{"compound": "ThPbI6", "space_group": "P-31c", "system": "Se substituting for I, 1 in 24", "method": "DFT-PBEsol", "net spin magnetic moment per cell [Bohr magnetons]": 1, "maximum site-projected spin moment [Bohr magnetons]": 0.423}
{"compound": "Rh8Al", "space_group": "I4/mmm", "system": "(110) surface, 22.7 Å film", "method": "DFT-HSE06", "work function φ [eV]": 4.9}
{"compound": "FeCoNi3(100) surface", "space_group": "I4mm", "system": "6.1 Å film", "method": "DFT-HSE06", "work function φ [eV]": 4.0}
{"compound": "La4Ag3Sn", "space_group": "I4/mmm", "method": "PET-OMat-S (machine-learned potential)", "remark": "without LO-TO splitting", "highest optical phonon frequency at Γ [1/cm]": 126}
{"compound": "NbSe5", "space_group": "Cmcm", "system": "sheet, 2 layers", "method": "DFT (LDA)", "remark": "doubtful", "work function φ [eV]": 4.5}
{"compound": "Hf3MoC2Si2", "space_group": "P3m1", "system": "neutral Mo-on-Hf antisite (site 3 of 3), 32-atom cell", "method": "DFT-PBEsol", "density of states within about 0.4 eV of the Fermi energy [states/eV per atom]": 0.346}
{"compound": "Au2GeSb", "space_group": "R-3m", "system": "Ge_Sb^0 center, 28-atom cell, from the pure elements", "method": "PET-MAD-S 1.6 (machine-learned potential)", "formation energy [eV]": 0.3}
{"compound": "TaW4MoN6", "space_group": "P3m1", "system": "O_N center (site 2 of 6), 1 in 24", "method": "DFT-PBEsol", "density of states within about 0.4 eV of the Fermi energy [states/eV per atom]": 0.639}
{"compound": "Ba2Zn2SiSn(11-20) surface", "space_group": "P-6m2", "system": "4.5 Å film", "method": "DFT-r2SCAN", "electron affinity (EA) [eV]": 2.4}
{"compound": "ilmenite-type MgGeO3", "space_group": "R-3", "system": "Sn substituting for Mg, 1 in 8", "method": "BLYP+D3(BJ)-ATM", "energy of substitution [eV]": 6.1}
{"compound": "In3Ga4AsSb6", "space_group": "P1", "method": "DFT-r2SCAN", "lattice parameter a [Å]": 4.418, "lattice constant b [Å]": 7.641, "c-axis length [Å]": 13.28}
{"compound": "BaSc4Al5", "space_group": "P4/mmm", "system": "Sn_Al center (site 3 of 3), 1 in 20", "method": "DFT-PBEsol", "energy of substitution [eV]": -0.1}